Calculated properties

quartz (silicon dioxide) in P3221, pair made of a boron substitutional on silicon and a copper interstitial defect, charge -1, spin 1/2, about C2 symmetry, nucleus: O with 2 Si at 1.59 to 1.65 Å, 3.57 Å from the atom with the most spin, mean of 2 alike by PBEsol on HSE06 geometries (remark: this charge is never the stable one) -> a_iso(¹⁷O) -11.1 MHz, anisotropic ¹⁷O hyperfine coupling constant b (A∥ = a + 2b) -1.67 MHz, ¹⁷O NQCC -5.21 MHz, Voronoi spin population of the atom 0.012 electrons
wurtzite ZnO in P63mc, N on O's site next to a vacancy of Zn, charge -2, spin 1/2, about Cs symmetry, nucleus: O with 4 Zn at 1.95 to 1.99 Å, 3.26 Å from the atom with the most spin, mean of 2 alike by DFT-HSE06 -> a_iso(¹⁷O) 2.42 MHz, anisotropic ¹⁷O hyperfine coupling constant b (A∥ = a + 2b) -0.16 MHz, ¹⁷O NQCC 0.51 MHz, asymmetry parameter η 0.89, Voronoi spin population of the atom -0.002 electrons, spin-up minus spin-down p occupation in the atom's PAW sphere -0.001 electrons
m-hafnia, arsenic substitutional on oxygen, charge 0, spin 1/2, on the O site with 3 Hf at a mean 2.08 Å, about C1 symmetry, nucleus: O with 4 Hf at 2.16 to 2.24 Å, 2.79 Å from the atom with the most spin by PBEsol on HSE06 geometries (remark: this charge is never the stable one) -> a_iso(¹⁷O) -36.9 MHz, anisotropic ¹⁷O hyperfine coupling constant b (A∥ = a + 2b) -10.1 MHz, ¹⁷O NQCC -0.52 MHz, Voronoi spin population of the atom 0.079 electrons
monoclinic zirconium dioxide in P21/c, missing oxygen atom, charge +1, spin 1/2, on the O site with 3 Zr at a mean 2.09 Å, about C1 symmetry, nucleus: O with 4 Zr at 2.12 to 2.36 Å, 4.43 Å from the atom with the most spin by PBEsol on HSE06 geometries -> a_iso(¹⁷O) -4.53 MHz, anisotropic ¹⁷O hyperfine coupling constant b (A∥ = a + 2b) -3.25 MHz, ¹⁷O NQCC -0.63 MHz, Voronoi spin population of the atom 0.058 electrons
IGZO (InGaZnO4) in P2/m, pair made of a lithium substitutional on zinc and a nitrogen substitutional on oxygen, Ga and Zn ordered in rows, charge +3, spin 1/2, on the O site with 2 Ga and 2 Zn at a mean 1.99 Å, about C1 symmetry, nucleus: O with 1 N at 1.32 Å and 2 In at 2.22 to 2.46 Å, 1.32 Å from the atom with the most spin by DD-PBE0 on HSE06 geometries -> a_iso(¹⁷O) -21.7 MHz, anisotropic ¹⁷O hyperfine coupling constant b (A∥ = a + 2b) -35.3 MHz, ¹⁷O NQCC -11.1 MHz, Voronoi spin population of the atom 0.193 electrons
alpha-aluminum oxide, pair made of a carbon substitutional on oxygen and a missing oxygen atom, charge -1, spin 1/2, about C1 symmetry, nucleus: O with 4 Al at 1.86 to 1.97 Å, 1.86 Å from the atom with the most spin by PBEsol on HSE06 geometries -> a_iso(¹⁷O) -19.6 MHz, anisotropic ¹⁷O hyperfine coupling constant b (A∥ = a + 2b) -3.34 MHz, ¹⁷O NQCC 2.14 MHz, Voronoi spin population of the atom 0.026 electrons
magnesia (MgO) in Fm-3m, pair made of a missing oxygen atom and a missing oxygen atom, charge +1, spin 1/2, about D2h symmetry, nucleus: O with 6 Mg at 2.09 to 2.12 Å, 3.7 Å from the atom with the most spin, mean of 4 alike by PBEsol on HSE06 geometries -> a_iso(¹⁷O) 5.54 MHz, anisotropic ¹⁷O hyperfine coupling constant b (A∥ = a + 2b) -1.68 MHz, ¹⁷O NQCC 0.16 MHz, Voronoi spin population of the atom 0.006 electrons
HZO (HfZrO4) in Pc, copper substitutional on hafnium, polar orthorhombic phase, Hf and Zr in alternate (001) planes, charge -1, spin 1, about C1 symmetry, nucleus: O with 2 Zr at 2.07 to 2.17 Å and 1 Hf at 2.15 Å, 2.44 Å from the atom with the most spin by PBEsol on HSE06 geometries -> a_iso(¹⁷O) -6.44 MHz, anisotropic ¹⁷O hyperfine coupling constant b (A∥ = a + 2b) -5.12 MHz, ¹⁷O NQCC -1.62 MHz, Voronoi spin population of the atom 0.067 electrons
monoclinic gallium(III) oxide, iron substitutional on gallium, charge 0, spin 5/2, on the Ga site with 6 O at a mean 2.00 Å, about Cs symmetry, nucleus: O with 2 Ga at 1.83 to 1.95 Å and 1 Fe at 1.96 Å, 1.96 Å from the atom with the most spin, mean of 2 alike by r2SCAN on HSE06 geometries (remark: in a test radical the isotropic part was over 25% off the all-electron value) -> a_iso(¹⁷O) -15.6 MHz, anisotropic ¹⁷O hyperfine coupling constant b (A∥ = a + 2b) -2.53 MHz
bixbyite indium(III) oxide in Ia-3, pair made of a missing indium atom and a missing oxygen atom, charge 0, spin 1/2, on the In site with 6 O at a mean 2.19 Å, about C1 symmetry, nucleus: O with 3 In at 2.17 to 2.28 Å, with the most spin by DD-PBE0 on HSE06 geometries (remark: this charge is never the stable one) -> a_iso(¹⁷O) -50.4 MHz, anisotropic ¹⁷O hyperfine coupling constant b (A∥ = a + 2b) -131 MHz, ¹⁷O NQCC -13.4 MHz, Voronoi spin population of the atom 0.899 electrons
hafnium orthosilicate (HfSiO4) in I41/amd, pair made of a missing oxygen atom and a missing silicon atom, charge -3, spin 1/2, about Cs symmetry, nucleus: O with 1 Si at 1.62 Å and 2 Hf at 2.14 to 2.24 Å, 2.14 Å from the atom with the most spin by r2SCAN on HSE06 geometries (remark: in a test radical the isotropic part was over 25% off the all-electron value) -> a_iso(¹⁷O) -39.0 MHz, anisotropic ¹⁷O hyperfine coupling constant b (A∥ = a + 2b) -1.73 MHz
cubic yttria in Ia-3, native oxygen interstitial, charge +1, spin 1/2, about C1 symmetry, nucleus: O with 1 O at 1.32 Å and 3 Y at 2.31 to 2.60 Å, 1.32 Å from the atom with the most spin by DD-PBE0 on HSE06 geometries -> a_iso(¹⁷O) -33.1 MHz, anisotropic ¹⁷O hyperfine coupling constant b (A∥ = a + 2b) -70.0 MHz, Voronoi spin population of the atom 0.389 electrons